With r²SCAN, from the elastic constants, we obtain for tetragonal CuHg2GaS4 [I-42m] a longitudinal elastic wave velocity of the polycrystalline aggregate of 3.98 km/s, a polycrystalline shear wave velocity vs of 1.89 km/s and an elastic Debye temperature of 223 K.
Calculations on the (101) surface of SiTe2 [I-42d] with r²SCAN+rVV10 yield a surface energy γ of 0.50 J/m^2.
Calculations on Al4Bi3As [P-43m] with r²SCAN+rVV10 yield an enthalpy of formation of -0.09 eV per atom.
Calculations on Sr2Ag2NiO2Se2 [I4/mmm] with DFT (r2SCAN) yield a modulus of rigidity (G) of 41 GPa and a tensile modulus of 104 GPa.
With DFT (r2SCAN), we obtain for the (20-25) surface of Nb3O [R-3c] a WF of 3.67 eV.
With DFT (r2SCAN), we obtain for monoclinic Ir3Si5 [P21/c] a modulus of rigidity (G) of 119 GPa and a tensile modulus of 298 GPa.
With linear response in r²SCAN, we obtain for monoclinic LaRhCd3 [P21/m] a λ of 0.41.
With r²SCAN+rVV10, we obtain for the tetragonal Sr4As2O (001) surface [I4/mmm] a surface energy γ of 0.66 J/m^2.